At the r²SCAN level, NaSrMnH6 [F-43m] shows an E_f of -0.35 eV per atom. According to r2SCAN+rVV10, TlPb4Se5 [I4/mmm] has an E_f of -0.60 eV per atom.